First-principles data

## BiSbTeSe2 [R3m]
r²SCAN results
shear elastic modulus: 15 GPa
E: 37 GPa